The (100) face of C₃H₆MnN₄O₄ [Pca2₁, orthorhombic] (top layer a half layer of H, then O, from the bulk band edges) was studied in r2SCAN+rVV10, where its electron affinity χ equals 2.13 eV. Within DFT-r2SCAN, the (211̄) face of La₃Y₁₃O₂₄ [C2, monoclinic] (top layer 3 O, then 6 O, from the bulk band edges) is found to have an electron affinity χ of 1.56 eV.